Crystal  Space group  System  Method  Conduction band minimum below the vacuum level [eV]
Mg3ZnO4  P4/mmm  (110) surface, 6.3 Å film  PBE+D3(BJ)  2.5